DFT results

r2SCAN+rVV10 gives the reaction Si2H6(g) + H* → SiH3* + SiH4(g) (exchange with a surface group; the molecule's Si atom bonds to the surface group's H atom, and the rest of the molecule stays on the surface) at a surface P atom on H-passivated InP(001) 2×2 surface (one H on each dimer, 1.39 nm² cell) a saddle-point distance R(Si···H) of the bond formed in the reaction of 1.75 Å, a Si-Si distance at the transition state (a bond that the reaction breaks) of 2.75 Å, a saddle-point distance R(P···H) of the bond broken in the reaction of 1.79 Å and a lower limit of the transition-state imaginary vibrational frequency of 747 1/cm.

r2SCAN+rVV10 predicts that the reaction Si2H5* + H* → SiH2* + SiH4(g) (elimination from an adsorbed fragment; the group's SiH3 leaves with the other site's H) at neighbouring atoms of two dimers in one row (Si-Si2H5 and Si-H) on otherwise hydrogen-terminated Si(001) 2x1 surface (2.36 nm² surface cell) has a R(Si-H) in the transition-state geometry, new bond of 1.53 Å, a d(Si–Si) at the TS (bond cleaved) of 2.93 Å, a transition-state interatomic distance of the Si–H bond broken in the reaction of 2.35 Å and a lower limit of the transition-state imaginary frequency of 341 1/cm.

r2SCAN+rVV10 gives the reaction SiH3* → SiH2* + H* (further dissociation; following SiH4 → SiH3* + H*; the grafted Si is bonded to three W of the surface) on adsorbate-free W(110) (1.13 nm² surface cell) a transition-state interatomic distance of the Si–H bond broken in the reaction of 2.04 Å and a lower limit of the transition-state imaginary frequency of 525 1/cm.

r2SCAN+rVV10 gives the etch step (*Si)SiH3 + *Ge-H → *Si + *Ge + SiH4(g) (SiH4 leaving, with a neighbour's H; once the site has reacted with 2 H2) on dimerized Si0.5Ge0.5(100)-(2×1) with all dimer atoms singly capped by hydrogen (initial-state bond distances at the Si site: 1.48, 1.48 and 1.49 Å to H, 2.35 Å to another Si, with the 2.35 Å bond breaking, surface cell of 1.22 nm²) (remark: one random arrangement of the alloy) a Si-H distance at the transition state (a bond that the reaction forms) of 1.53 Å, a germanium–hydrogen separation in the transition state for the bond that breaks of 1.96 Å and a TS bond distance of the Si–Si bond cleaved in the reaction of 3.32 Å.